First-principles data

With LDA (VWN), we obtain for rhombohedral LaNa3S3 (R-3, #148) a hole mass (harmonic mean over directions) of 1.118 m_e. With rev-vdW-DF2, we obtain for trigonal MoReS3Se (P3m1, #156) (at 4 GPa) (remark: doubtful: the average over energy may be far from the value at the Fermi level itself, and can even change the other way) a density of states within about 0.2 eV of the Fermi level of 0.564 states/eV per atom.